DFT results

With DFT-PBEsol, we obtain for Li2NiIn (F-43m) (-2.4% biaxial strain in the (111) plane) a cell length a of 6.051 Å, a ρ of 5.622 g/cm^3, a mean nearest-neighbour distance of 2.592 Å, a shortest center-to-vertex distance in the Ni coordination polyhedron of 2.587 Å, a maximum distance from Ni to its first-shell neighbors of 2.719 Å and an ε⊥ (normal to the (111) plane) of 1.395 %.
Calculations on PbCdSeTe (No. 160) with DFT-PBEsol yield a cell length a of 4.282 Å, a lattice parameter c of 20.86 Å, a ρ of 7.912 g/cm^3 and a mean nearest-neighbour distance of 2.947 Å.
Calculations on Ti₃NiSi₄ (No. 6) (uniaxial [010] strain of +1.5%) with DFT (LDA) yield a cell length a of 4.911 Å, a length of lattice vector b of 3.875 Å, a lattice parameter c of 5.827 Å, a ρ of 4.843 g/cm^3, a mean nearest-neighbour distance of 2.416 Å and a shortest center-to-vertex distance in the Ni coordination polyhedron of 2.266 Å.
Calculations on LaBiAl₂O₆ (No. 121) with DFT (r2SCAN) yield a cell length a of 5.325 Å, a lattice parameter c of 7.617 Å, a ρ of 7.656 g/cm^3 and a mean nearest-neighbour distance of 2.021 Å.
Calculations on SnGeSeTe (No. 26) (biaxial ε∥ = -2%, (100) plane) with r2SCAN+rVV10 yield a cell length a of 4.176 Å, a length of lattice vector b of 4.487 Å, a lattice parameter c of 11.56 Å, a ρ of 6.102 g/cm^3, a mean nearest-neighbour distance of 2.644 Å and a shortest center-to-vertex distance in the Se coordination polyhedron of 2.498 Å.
Calculations on Ca₂CuCo₂O₅ (No. 5) with PBE+U yield a cell length a of 17.20 Å, a length of lattice vector b of 4.277 Å, a lattice parameter c of 3.304 Å and a β (conventional cell) of 100.0 °.
Calculations on SbB₂N₃ (No. 63) (external pressure of 4 GPa) with rev-vdW-DF2 yield a cell length a of 2.686 Å, a length of lattice vector b of 17.24 Å, a lattice parameter c of 5.589 Å, a ρ of 4.759 g/cm^3, a mean nearest-neighbour distance of 1.551 Å and a mean distance d_avg of the 3 nearest atoms from the Sb site of 2.234 Å.
Calculations on In₂GaN₃ (No. 8) with DFT-PBEsol yield a cell length a of 12.61 Å, a length of lattice vector b of 3.404 Å, a lattice parameter c of 8.108 Å, a ρ of 6.740 g/cm^3, a mean nearest-neighbour distance of 2.032 Å and a β (conventional cell) of 104.8 °.